Computed values

Q: What does r2SCAN meta-GGA give for a nickel interstitial defect in WCo7 (P-6m2)?
A: The net cell magnetic moment change ΔM for one added Ni atom is 9.09 μ_B.

Q: What does r2SCAN meta-GGA give for a nickel interstitial defect in monoclinic cobalt monogermanide?
A: The net cell magnetic moment change ΔM for one added Ni atom is 2.11 μ_B.

Q: What does r2SCAN meta-GGA give for a nickel interstitial defect in ZrNb5C6 (C2/m)?
A: The net cell magnetic moment change ΔM for one added Ni atom is 0.00 μ_B.